Sb2S3(100) covered by CoS2(100) by r2SCAN+rVV10 -> closest atomic contact across the interface 3.17 angstrom, interface dipole potential 0.01 eV
Pm-3m Ba3SnO(100) on I41/a CaMoO4(001) by r2SCAN+rVV10 -> closest atomic contact across the interface 2.62 angstrom, interface dipole potential -1.38 eV
AlAs(100) covered by MnAl(001) by r2SCAN+rVV10 -> closest atomic contact across the interface 2.48 angstrom, interface dipole potential -1.94 eV
Pm-3m HfRu(111) on Fm-3m HfB12(111) by r2SCAN+rVV10 -> closest atomic contact across the interface 2.06 angstrom
LiF(100) covered by Ni(100) by r2SCAN+rVV10 -> closest atomic contact across the interface 2.20 angstrom, interface dipole potential 1.63 eV
Ba2PCl(10-14) covered by Ni2Si(100) by r2SCAN+rVV10 -> closest atomic contact across the interface 2.16 angstrom, interface dipole potential 2.22 eV
ZnGa2O4(100) covered by TiN(100) by r2SCAN+rVV10 -> closest atomic contact across the interface 1.74 angstrom, interface dipole potential -2.11 eV
MgTe(11-20) covered by WN(0001) by r2SCAN+rVV10 -> closest atomic contact across the interface 2.73 angstrom, interface dipole potential 1.48 eV
PdS2(001) covered by WSi2(110) by r2SCAN+rVV10 -> closest atomic contact across the interface 2.22 angstrom, interface dipole potential -0.56 eV
Ba4Sb2O(001) covered by VIr3(100) by r2SCAN+rVV10 -> closest atomic contact across the interface 2.81 angstrom, interface dipole potential 2.89 eV
GaAs(100) covered by SrRuO3(010) by r2SCAN+rVV10 -> closest atomic contact across the interface 1.83 angstrom, interface dipole potential 0.63 eV
Cmcm TiSi2(021) on Ia-3 Y2O3(110) by r2SCAN+rVV10 -> closest atomic contact across the interface 1.73 angstrom, interface dipole potential 2.96 eV